First-principles data

Measurements on TlCl (phase not stated) find an electron mass of 0.551 m_e (polaron mass, at 5 K or lower, cyclotron resonance). rock-salt TlCl in Fm-3m was studied in r2SCAN, where its electron effective mass equals 0.36 electron masses.
orthorhombic zinc silicon nitride was studied in mBJ, where its electron effective mass equals 0.36 electron masses.
Si3CO8 in C2 (+1.5% biaxial strain in the (001) plane, other dimensions held) was studied in PBE+D3, where its electron effective mass equals 0.70 electron masses.
Within LDA, GaAl2B2N5 in No. 160 (lattice parameters set to InAl2B2N5 values) is found to have an electron effective mass of 0.41 electron masses.
Measurements on unstrained SiC (phase not stated) find an electron mass of 0.6 m_e. Within PBEsol, 8H-silicon carbide in No. 186 ((10-10) in-plane biaxial strain of +1.6%) is found to have an electron effective mass of 0.38 electron masses.
Within PBE, lithium niobite in No. 194 (-1.2% [0001] uniaxial strain) is found to have an electron effective mass of 1.69 electron masses.
Cd3HgTe4 in Pm was studied in PBE (remark: doubtful: the gap is so narrow that the bands may be inverted), where its electron effective mass equals 0.03 electron masses.
Sn2Si2SO7 in No. 8 was studied in r2SCAN, where its electron effective mass equals 0.33 electron masses.
Within PBE, MgZn5O6 in Cm (+1.6% biaxial strain in the (001) plane) is found to have an electron effective mass of 0.18 electron masses.
Within PBE, ordered Ga0.5In0.5N in No. 156 (remark: doubtful: the gap is so narrow that the bands may be inverted) is found to have an electron effective mass of 0.04 electron masses.
Within r2SCAN, ordered Mg0.375Zn0.625O in No. 6 is found to have an electron effective mass of 0.28 electron masses.
ordered MgGe0.5Si0.5N2 in No. 7 ([100]–[010] shear strain: +1.5%) was studied in LDA, where its electron effective mass equals 0.31 electron masses.
InAlO3 in No. 194 (under an applied pressure of 4.5 GPa) was studied in rSCAN, where its electron effective mass equals 0.30 electron masses.
barium hexafluorostannate in No. 148 (+1.5% equibiaxial strain in (0001), other strain components zero) was studied in mBJ, where its electron effective mass equals 0.97 electron masses.
Within PBE, KBiHf2O6 in No. 25 (-3% [010] uniaxial strain) is found to have an electron effective mass of 0.55 electron masses.
Within r2SCAN+D3(BJ), ordered MoS0.25Se0.25Te1.5 in No. 6 (under uniaxial strain of +1% in the [010] direction, other dimensions fixed) (remark: doubtful: the k-points may have missed a band edge, or a crossing of bands) is found to have an electron effective mass of 0.75 electron masses.
Al3P2As in I-4m2 was studied in PBE (remark: doubtful), where its electron effective mass equals 0.33 electron masses.
ScAl2BN4 in P3m1 (on the lattice of GaAl2BN4) was studied in LDA, where its electron effective mass equals 0.74 electron masses.
octalithium plumbate in No. 148 ([1-100]–[0001] shear strain: +2.25%) was studied in PBE+D3, where its electron effective mass equals 0.68 electron masses.
Within PBEsol, Li2BiNbO6 in R3 is found to have an electron effective mass of 0.75 electron masses.
Within PBEsol, ordered AlAs0.125P0.125Sb0.75 in No. 38 ([001]–[100] shear strain: +5.4%) is found to have an electron effective mass of 0.17 electron masses.
InAlSeTe in P3m1 was studied in LDA, where its electron effective mass equals 0.11 electron masses.
Within PBEsol, ScInAl2O6 in No. 164 is found to have an electron effective mass of 0.43 electron masses.
Within PBE+D3(BJ), Mo4S5Se3 in Cm (-2.4% biaxial strain in the (100) plane) (remark: doubtful) is found to have an electron effective mass of 0.46 electron masses.
Within PBE, MgZnSiGeO6 in R3 (+3% biaxial strain in the (0001) plane, other dimensions held) is found to have an electron effective mass of 0.29 electron masses.
ordered Sc0.5In0.5N in No. 166 was studied in PBEsol, where its electron effective mass equals 0.69 electron masses.
MgCdZnO3 in No. 8 was studied in LDA, where its electron effective mass equals 0.16 electron masses.
Y2Sc2AlN5 in No. 139 was studied in PBE (remark: doubtful: the gap is so narrow that the bands may be inverted), where its electron effective mass equals 0.18 electron masses.
ZrHf2S6 in P-3m1 was studied in rev-vdW-DF2, where its electron effective mass equals 0.62 electron masses.
Within optB86b-vdW, Pb2BiNbO6 in No. 38 (-3% equibiaxial strain in (010), other strain components zero) is found to have an electron effective mass of 0.54 electron masses.
Within PBEsol, RbH8InN4 in No. 85 is found to have an electron effective mass of 0.41 electron masses.
ordered Zr0.25Ti0.75O2 in No. 65 ((010) in-plane biaxial strain of -0.8%) was studied in vdW-DF (remark: doubtful), where its electron effective mass equals 1.03 electron masses.